DFT results

* B/P co-doped amorphous silica (3 B and 2 P per 14 Si, Si28B6P4O75 supercell), one Ne atom, guest in the most stable position of one cell, its centre 2.86 Å from the nearest atom of the empty glass, nearest guest–host pair Ne–O at 2.88 Å: rev-vdW-DF2 on r2SCAN+rVV10 geometries (remark: not checked against measurements; the glass is a bond-switching model) solution energy E_sol (gas-phase reference, negative = bound) -0.10 eV